Simulation summary

| Crystal | Symmetry | System | Method | Result | expt. |
|---|---|---|---|---|---|
| LiNi2Ga3 | Immm, No. 71 | - | r²SCAN | net spin moment 0.00 μB per atom | - |
| Cs2HfCl6 | P-3m1, No. 164 | - | r²SCAN | calculated density 3.88 g/cm3; energy above the convex hull of competing phases 11 meV atom⁻¹; cohesive energy of the solid 4.06 eV/atom | Cs2HfCl6 (Fm-3m): density = 3.9 g/cm³ (single crystal) |
| Cd3SCl4 | R3m | - | r2SCAN+D4 | calculated density 4.44 g/cm3; energy above the convex hull of competing phases 31 meV atom⁻¹ | - |
| β-PtO2 | Pnnm | temperature: 300, grain: 20 | Boltzmann equation in r2SCAN | BTE-calculated mean phonon thermal conductivity κ_ph at room temperature using the r²SCAN functional 124.68 W/m·K; smallest principal value of the lattice thermal conductivity tensor at room temperature from the Boltzmann transport equation with r²SCAN 88.69 W/m·K; ratio of κ_L in the most conductive direction to that in the least conductive at room temperature (Boltzmann transport, r²SCAN) 2.17; average relative linewidth ⟨Γ/ω⟩ at room temperature from the r2SCAN phonon Boltzmann equation 0.3 %; off-diagonal fraction κ_OD/κ_L at room temperature (BTE, r2SCAN) 0.0 %; phonon thermal conductivity for 20 nm grains at room temperature calculated with r2SCAN 17.2 W/m·K | - |
| Ge2MoSe2F4 | P-6m2, No. 187 | - | rev-vdW-DF2 | formation energy from the elements -1.47 eV/atom | - |
| Zr8Rh9Sb9 | I-4m2, No. 119 | - | r²SCAN | calculated density 8.19 g/cm3; energy above the convex hull of competing phases 107 meV atom⁻¹; cohesive energy of the solid 5.50 eV/atom; N(E_F) 0.36 per eV per atom | - |
| PbBi2TeO6 | Cmc2_1, No. 36 | - | a learned potential, harmonic, on a structure that the potential relaxed and DFT didn't | MLIP-predicted lowest ω_opt(Γ) (< 0 if imaginary) 37 cm⁻¹; highest zone-centre mode wavenumber from an ML force field neglecting LO/TO splitting 709 cm⁻¹; lowest phonon frequency at cell-doubling wavevectors from a machine-learning potential (negative if imaginary) 33 cm⁻¹; largest imaginary phonon frequency from a machine-learning potential (given as negative, 0 if none) 0 cm⁻¹; maximum phonon frequency (machine-learning potential) 714 cm⁻¹; average phonon frequency from a machine-learning interatomic potential 268 cm⁻¹ | - |
| NaZnOF | P3m1, No. 156 | temperature: 300 | Boltzmann equation in PET-MAD (on a structure that the potential relaxed and DFT didn't) | phonon mean free path at which the normalized cumulative κ_L reaches 0.5 (BTE with an MLFF, T = 300 K) 16.0 nm | - |